Computed values

(010)-oriented MgNiIn surface (Pnma), 8.6 Å slab; PBEsol; work function: 4.08 eV
MnAsS4, Si(As) in a sheet, site fraction 1/6; PBEsol+DMFT; largest lasting moment of a d shell in the paramagnet: 2.591 μB; largest instantaneous moment of a d shell: 2.934 μB